## the reaction NH3* → NH2* + H* on Ru(10-15) precovered with 1.8 (Cp) per nm², 1.69 nm² cell
harmonic transition-state theory on optB88-vdW//rev-vdW-DF2 results
remark: the same calculation in rev-vdW-DF2 missed its lab check on clean surfaces' barriers; any barrier to entering the layer is left out
log10 of the probability of reaction per impinging gas molecule at 300 °C, provided the layer does not block it: -0.8

## the reaction (CH3)3CNH2* → CH3C(CH2)(CH3)NH2* + H* on Mo(110) precovered with 2.3 acac per nm², 1.75 nm² cell, acac: acetylacetonate
harmonic transition-state theory on RPBE//rev-vdW-DF2 results
remark: the layer has a lower arrangement that the search missed; any barrier to entering the layer is left out; may be too fast, as any rise to the separated fragments isn't counted
log10 of the probability of reaction per impinging gas molecule at 300 °C, provided the layer does not block it: -19.9